Calculated properties

With HSE, we obtain for an O-vacancy center near the interface of a nitrided SiO<sub>2</sub> gate dielectric on polar-oriented 4H-SiC (5.5 Å inside amorphous SiO<sub>2</sub> from interface 1 between nitrided SiO<sub>2</sub> and the (0001) Si face of 4H-SiC, 2-fold Si-coordinated site) (remark: one site in one model) a net spin moment, q = +1 of 1 μ_B, a nearest Si–Si spacing across the vacancy for q = +1 of 4.59 Å and a largest local magnetic moment by Hirshfeld analysis, on Si, charge state +1 of 0.67 μ_B.
With r2SCAN+rVV10//rev-vdW-DF2, we obtain for RuH<sub>2</sub>(PF<sub>3</sub>)(a) → RuH(PF<sub>3</sub>)(a) + H(a) on the (110) face of CsCl-prototype RuSi terminated by both Ru and Si (remark: the same calculation in rev-vdW-DF2 missed its lab check) an activation energy (E<sub>a</sub>) relative to the adsorbed reactant state of 0.59 eV.
Calculations on one Kr atom in densified vitreous SiO<sub>2</sub> (at the transition state in the bottleneck of one simulation cell, within a ring of 7 Si and 7 O, centered 1.91 Å from the nearest atom of the unperturbed glass, shortest contact Kr···O 2.63 Å) with r2SCAN+rVV10 (remark: the glass is a bond-switching model) yield a Bader effective charge of krypton of 0.01 e, a maximum displacement magnitude among the glass matrix atoms of 0.75 Å and a strain energy of the glass network of 1.44 eV.
With transition-state theory on optB88-vdW//r2SCAN+rVV10, we obtain for trimethoxy(phenyl)silane adsorbed on a-HfO<sub>2</sub> with an OH site density of 6.7 sites/nm² (supercell area of 1.19 nm²) (remark: not checked against measurements; includes a surface proton's move; one patch of a glass that a learned potential made) an Arrhenius activation energy for molecular desorption (250 °C) of 1.56 eV, a log10 k<sub>des</sub> (k<sub>des</sub> in s⁻¹) for desorption of the intact molecule at 150 °C of 3.1, a log10 k<sub>des</sub> (k<sub>des</sub> in s⁻¹) for desorption of the intact molecule at 250 °C of 6.7, a log10 k<sub>des</sub> (k<sub>des</sub> in s⁻¹) for desorption of the intact molecule at 350 °C of 9.1 and a log10 k<sub>des</sub> (k<sub>des</sub> in s⁻¹) for desorption of the intact molecule at 450 °C of 10.8.